r2SCAN with HSE06 band edges gives N on Se's site in Na2PtSe2 [Cmc21] (site 4a at 0 0.05 0.26) a photoluminescence linewidth at 300 K for recombination of a valence-band hole with the defect in charge state -1 of 0.34 eV.
DFT (r2SCAN) predicts that a C_O-N_O pair in monoclinic Ga2O3 has a metastable ε(2+/3+) − Ev of 1.37 eV, a metastable ε(+/2+) − Ev of 1.60 eV, a metastable ε(0/+) − Ev of 1.91 eV and a metastable acceptor ionization energy (−/0) of 1.76 eV.
DFT (r2SCAN) predicts that the (010) surface of YRhB4 [Pbam] (ending in 2 B over Y) has an E_vac − EF of 4.26 eV.
DFT (r2SCAN) predicts that the (010) surface of MgV6O15 [Cm] (ending in MgV6O15 over MgV6O15) has a direction-averaged surface stress (tensile positive) of 1.3 N/m.
DD-RSH-CAM gives Cl on Se's site in ScSiSe3 [R-3] an ε(−/+) − Ev of 2.09 eV and an Ec − ε(−/+) of 0.28 eV.
DD-RSH-CAM gives a Va_As center in chalcopyrite Ga0.5Al0.5As (remark: further charges may be stable) an ε(+/3+) − Ev of 0.29 eV, an Ec − ε(+/3+) of 1.85 eV, an ε(−/+) − Ev of 1.14 eV, an Ec − ε(−/+) of 1.00 eV, an ε(3−/−) − Ev of 1.95 eV and an Ec − ε(3−/−) of 0.19 eV.
hybrid DFT (HSE06) predicts that the (100) facet of ideal β-cristobalite SiO2 (outermost layer a half layer of O, subsurface Si, from the bulk band edges) has an ionization potential of 8.31 eV. Experimentally, SiO2 (amorphous) has an ionisation energy of 9.4 eV.
DFT (r2SCAN) gives the (001) surface of AgRu(SO4)2 [C2/m] (ending in half a plane of Ag over O, from the bulk band edges) an ionization potential of 4.91 eV.
DFT (r2SCAN) predicts that the (10-11) facet of Nb2AlC MAX phase [P6_3/mmc, #194] (outermost layer a half layer of C, subsurface Al) has a Δz of surface C (positive away from the slab center) of -0.20 Å.
r2SCAN with HSE06 band edges gives a Dy_Hf center in ordered Hf0.5Ti0.5O2 [P2/c, #13] a PL band width W(300 K) for electron capture by the 0 state of 0.62 eV.
DFT (r2SCAN) gives the (100) surface of BaAg3Al2 [Cmcm] (ending in AgAl over AgAl) an E_vac − EF of 4.47 eV.
DFT (r2SCAN) gives the (110) facet of Ca2IrO4 [Cmmm, #65] (outermost layer a half layer of Ca, subsurface O) a direction-averaged surface stress (tensile positive) of -0.1 N/m.